Mo₄₈Si₁₂O₄₀ (amorphous), melt-quench model by PBEsol (remark: its elements have begun to separate, so it may depend on the cell's size; a learned potential made the glass) => shortest distance from Si to the nearest Si 2.38 Å, shortest distance from Si to the nearest O 1.58 Å, shortest distance from Si to the nearest Mo 2.37 Å, shortest distance from O to the nearest O 2.29 Å, shortest distance from O to the nearest Mo 1.89 Å, shortest distance from Mo to the nearest Mo 2.27 Å
Ta₃₆Si₂₄C₄₀ (amorphous), melt-quench model by PBEsol (remark: some light atoms bonded to each other; a learned potential made the glass) => shortest distance from Si to the nearest Si 2.26 Å, shortest distance from Si to the nearest Ta 2.44 Å, shortest distance from Si to the nearest C 1.80 Å, shortest distance from Ta to the nearest Ta 2.69 Å, shortest distance from Ta to the nearest C 2.00 Å, shortest distance from C to the nearest C 1.38 Å